First-principles data

HSE06 on r²SCAN geometries gives the hexagonal stacking inclusion, four layers thick, on (111) in AlSb [F-43m] (two interfaces together, periodic repeat of 57 Å) (remark: not checked against measurements) a calculated band-gap shrinkage of 0.076 eV, a valence band maximum relative to that of the perfect crystal of 0.056 eV, a conduction band offset relative to the perfect crystal (positive upward) of -0.020 eV and a calculated bandgap of the fault-free crystal of 1.767 eV. ωB97M-V/SMD//B3LYP-D4 with no outer waters gives [Hf(C<sub>2</sub>O<sub>4</sub>)(OH)<sub>2</sub>(H<sub>2</sub>O)<sub>3</sub>] in water (pentagonal bipyramidal, singlet, ligand bound by 2 carboxyl O; ligand, in any protonation state: oxalate) a partial charge on Hf from IAO population analysis of 1.74 e, an intrinsic atomic orbital charge on the oxalate ligand of -1.39 e, a mean q<sub>IAO</sub> per H₂O ligand of 0.20 e, a mean q<sub>IAO</sub> per OH ligand of -0.47 e and a partial charge on the most positive H atom from intrinsic atomic orbital analysis of 0.445 e. LAK on r²SCAN geometries predicts that an O atom (bonded to 1 In, 1 Ga and 1 Zn; 2.99 Å from the defect) at interstitial H (charge -1; as a hydroxyl; nearest metals Zn at 2.5 Å, Ga at 2.6 Å, In at 2.7 Å, Zn at 2.8 Å and Ga at 3.0 Å) in amorphous InGaZnO4 of low density (5.53 g/cm³) (remark: such values missed their lab check; a learned potential made the glass; the structure isn't a minimum in HSE06; metals trap two of the electrons, and in HSE06 such forms are almost never as stable as charge +1; includes a lasting rearrangement of the glass) has a ¹⁷O quadrupole coupling C_Q (eQV_zz/h) of 4.06 MHz. r²SCAN+rVV10 predicts that the band of the rock of CH3 bonded to O (2 modes per cell) at the reacting site after the step O-H* + Hf(MeCp)2Me(OMe) → O-Hf(MeCp)2(OMe)* + CH4 on α-cristobalite SiO2(101) with 4.9 single silanols per nm² (1.6 nm² cell) (remark: not checked against measurements; the product may have lower forms) has a per-cell infrared absorption intensity for light polarized normal to the surface of 0.2 km/mol. transition-state theory on r²SCAN+rVV10 predicts that the reaction TiBr4 → TiBr3* + Br* on clean Cu(111) surface (in-plane cell area 0.88 nm², pressure of the gas 10 Pa) (remark: this method missed its lab check on sticking probabilities; a lower path may exist; a structure isn't fully relaxed; the product can fall back, so it assumes a further step that takes 1 s) has a log10 of the net rate per site in s⁻¹ at 150 °C, for this reaction in the absence of competing ones of 0.7, a log10 of the net rate per site in s⁻¹ at 250 °C, for this reaction in the absence of competing ones of 0.7, a log10 of the net rate per site in s⁻¹ at 350 °C, for this reaction in the absence of competing ones of 0.7 and a log10 of the net rate per site in s⁻¹ at 450 °C, for this reaction in the absence of competing ones of 0.4. DFT-HSE06 predicts that wurtzite GaN doped with 16.7% Nd on the cation sites (σ = 0, single SQS configuration, Ga<sub>40</sub>Nd<sub>8</sub>N<sub>48</sub>) (remark: not checked against measurements) has a piezoelectrically stiffened longitudinal sound velocity along the c axis of 6.86 km s⁻¹. DFT-r2SCAN predicts that C migration by the interstitial mechanism in PtAl2 [Fm-3m] (remark: not checked against measurements; a lower, broken-up form of the interstitial isn't counted) has a 3D migration energy barrier E<sub>m</sub> without zero-point correction of 1.05 eV and an activation barrier for 3D migration including zero-point vibrational energy of 1.01 eV. RPBE on r²SCAN geometries gives Mo substituting for W at the unstable stacking fault for 1/2[1-11] slip on (110) in W [Im-3m] (remark: not checked against measurements) an E<sub>seg</sub> at the site nearest the fault plane, negative for binding of -0.038 eV. HSE06 on r²SCAN geometries predicts that a Zn atom (neighbours O at 1.93, 1.99, 2.14 and 2.36 Å; H at 1.77 Å; nearest metal Zn at 2.88 Å; 1.77 Å from the defect) at an O vacancy holding one H (charge +1; as H on metal; the missing O was bonded to 2 In and 1 Zn; nearest metals Zn at 1.8 Å, In at 2.0 Å, In at 2.3 Å, In at 3.3 Å and Zn at 3.5 Å) in amorphous indium gallium zinc oxide with an atomic ratio of In:Ga:Zn = 2:1:3 (remark: such values missed their lab check; a learned potential made the glass) has a QCC C_Q for Zn-67 of -19.8 MHz and a η<sub>Q</sub> of 0.58. B2GP-PLYP-D3(BJ)//ωB97X-D3(BJ) gives the electron-induced breakup of a free MoH<sub>3</sub> molecule into structurally rearranged MoH<sub>2</sub>⁺, a neutral hydrogen atom and 2 outgoing electrons (remark: not checked against measurements) a thermochemical threshold at 0 K of 9.33 eV. r²SCAN+rVV10 gives a C atom (bonded to H, 2 C and Hf; one of 5 alike) of intact adsorbed HfCp(NMe2)3 on pristine CoSi<sub>2</sub>(111) terminated by a complete Si–Co–Si triple layer (surface concentration Γ = 0.91 nm⁻²) a bonded C–H distance of 1.08 Å, a lower end of the C–C bond-length range of 1.40 Å, a maximum bond distance r<sub>max</sub>(C–C) of 1.42 Å, a bonded C–Hf distance of 2.64 Å and a vertical distance above the highest heavy atom of the adsorbate-free surface of 4.6 Å. r²SCAN ΔSCF on r²SCAN+rVV10 geometries gives a C atom (bonded to 3 H and C; one of 4 alike) of intact adsorbed Hf(NEtMe)4 on clean Ru(0001) surface (surface concentration Γ = 0.63 nm⁻²) (remark: not checked against measurements) a core-level C 1s binding-energy shift (relative to C bonded to 3 H and C in gaseous Hf(NEtMe)4, after adding the adsorbate-free surface's work function) of -0.35 eV, an initial-state part of the C 1s shift (relative to C bonded to 3 H and C in gaseous Hf(NEtMe)4, after adding the adsorbate-free surface's work function) of 1.89 eV and a final-state (screening) part of the C 1s shift (relative to C bonded to 3 H and C in gaseous Hf(NEtMe)4, after adding the adsorbate-free surface's work function) of -2.24 eV. r²SCAN+rVV10 gives the band of the Ge-H stretch of GeH2 bonded to two Si (the lower in wavenumber of 2 such; one mode per cell) at the reacting site before the step Cl* + H* → HCl(g) (with both atoms from the first of two neighbouring top atoms that aren't dimerised (SiH-Cl and GeH-H); each site atom also has an outer H) on Si(001)-(2×1):H surface (termination intact outside the sites involved) (2.4 nm² per periodic cell) a band position (harmonic approximation) of 2083 cm⁻¹, an anharmonic vibrational frequency in the Morse approximation of 2003 cm⁻¹ and a harmonic wavenumber ν̃ of the deuterated analogue (D instead of H) of 1481 cm⁻¹. ωB97X-D3(BJ) predicts that the transition state of the gas-phase reaction HfCp2Cl2 + SiH3NHSiH3 → Hf(N(SiH3)2)CpCl2 + CpH (singlet path; second reactant: a molecular model of an imide bridge; surface modeled: silicon nitride) has a Hf···C separation in the bond undergoing cleavage of 2.65 Å, a Mayer bond index of the breaking Hf···C bond of 0.64, a H···N separation in the bond undergoing cleavage of 1.43 Å, a Mayer bond index of the breaking H···N bond of 0.25, a forming Hf–N bond length of 2.18 Å and a Mayer bond order of the forming Hf-N bond of 0.67. r²SCAN+rVV10 gives one Sb atom on suspended single-layer 1H-WSe<sub>2</sub> with a vacancy cluster of one W plus three nearest-neighbour Se atoms, cut from the top face (adatom binding site reached from the lower side) a Q<sub>B</sub>(Sb) of 0.28 e, a Hirshfeld spin moment of Sb of 0.09 μ_B, a spin moment of the whole cell (N↑ − N↓) of 1 μ_B and a d<sub>min</sub>(Sb–W) of 2.74 Å. rev-vdW-DF2//r²SCAN+rVV10 gives the reaction PH3(g) → PH2* + H* (dissociative adsorption; PH2 goes to the Ga atom and H to the As atom) at the two atoms of one dimer (bare Ga and bare As) on bare GaAs (001) face with the α variant of the centered 4×4 reconstruction (middle dimer in its block, cell area 1.28 nm²) (remark: not checked against measurements) an E<sub>ads</sub> before reaction (negative = bound) of -0.63 eV and a reaction energy from separated reactants to product of -0.30 eV. r²SCAN-D4//ωB97X-D3(BJ) gives gaseous ZrF4(NH3) (name: amminetetrafluorozirconium) (remark: not checked against measurements; the ion is at best metastable) a VDE of the anion of 0.92 eV. RPBE//r²SCAN+rVV10 predicts that the reaction Ru(PhEt)(Et-chd) → Ru(PhEt)* + Et-chd* (Ru(PhEt)(Et-chd) = (1-ethyl-1,4-cyclohexadiene)(ethylbenzene)ruthenium) on bare TiN(100) slab (in-plane cell area 1.16 nm²) (remark: not checked against measurements; other bonds change too) has a reaction energy with the products still adsorbed, referenced to the separated reactants of 0.05 eV. RPBE//r²SCAN+rVV10 predicts that the reaction O-H* + SiMe3(NMe2) → O-SiMe3* + HNMe2 (first ligand exchange) on Si0.5Ge0.5(100), with OH on each dimer's Si and H on its Ge, on alternate sides of the row (in-plane supercell area 1.22 nm²) (remark: not checked against measurements; one random arrangement of the alloy) has an E<sub>ads</sub> before reaction (negative = bound) of -0.02 eV, a reaction energy after desorption of the gaseous product, relative to the separated reactants of -0.61 eV, an overall reaction energy at the best site found, separated reactants to separated products of -0.44 eV, a reaction energy to the adsorbed product state, referenced to the separated reactants, before desorption of -0.54 eV and a desorption energy of the gaseous product of -0.07 eV. DFT-r2SCAN predicts that O in an interstitial position (O<sub>i</sub>) in 4H-SiC [P6<sub>3</sub>mc] (4H polytype, charge -2, C3v symmetry, atom: the defect's O, with 4 Si as neighbours) (remark: further local modes may be missing) has a highest local vibrational mode (LVM) frequency with only this atom allowed to move of 669 cm⁻¹, a middle principal Einstein frequency of the atom with the rest of the lattice held fixed of 625 cm⁻¹ and a single-atom vibrational frequency in the softest direction with all other atoms frozen of 623 cm⁻¹. rev-vdW-DF2 predicts that CH adsorbed on Rh(111) precovered with 2.0 CN per nm² (1.01 nm² cell) (remark: this method missed its lab check on clean surfaces) has a formation energy referenced to gas-phase CH<sub>4</sub> and H<sub>2</sub> of 0.63 eV and a change in E<sub>ads</sub> with respect to the pristine surface (positive = less strongly bound) of 0.03 eV. DD-PBE0 on HSE06 geometries predicts that O in an interstitial position adjacent to O in an interstitial position (O<sub>i</sub>–O<sub>i</sub>) in β-Si<sub>3</sub>N<sub>4</sub> (charge -1, spin 1/2, about C1 symmetry, nucleus: O with 2 Si at 1.64 to 1.69 Å, part of the defect, 2.24 Å from the atom with the most spin) has a ¹⁷O Fermi contact term of -31.9 MHz, an anisotropic part b of the ¹⁷O hyperfine interaction (A∥ = a<sub>iso</sub> + 2b) of -15.1 MHz, a ¹⁷O nuclear quadrupole coupling e²Qq/h of -4.27 MHz and a Voronoi atomic spin population ρ of 0.082 electrons. rev-vdW-DF2 gives the transition state for diffusion of H into the Si-terminated tetragonal MoSi2(112) surface (1.2 hydrogen atoms nm⁻², on the path linking the energetically preferred shallow (≤ 2.15 Å) and deeper (2.15–4.3 Å) subsurface positions) a greatest distance moved by a host atom of 0.20 Å and an energy cost of distorting the host lattice of 0.34 eV. r²SCAN on HSE06 geometries predicts that a vacancy on the Zn sublattice adjacent to a Cu dopant on a Zn site (V<sub>Zn</sub>–Cu<sub>Zn</sub>) in wurtzite ZnO [P6<sub>3</sub>mc] (charge -2, spin 1/2, about Cs symmetry, nucleus: Zn with 4 O at 1.94 to 1.97 Å, 3.29 Å from the atom with the most spin) has a quadrupole coupling constant of ⁶⁷Zn of -1.53 MHz and a Voronoi atomic spin population ρ of 0.000 electrons.